Formula, Case, Functional, Remark, Net number of unpaired spins (1.1 Å apart), Net number of unpaired spins (1.5 Å apart), Net number of unpaired spins (1.6 Å apart)
an isolated pair of neutral Hf and Tl atoms, "lowest electronic state found, spin-unrestricted", scalar-relativistic ωB97M-V, unlike r2SCAN's, 3, 3, 1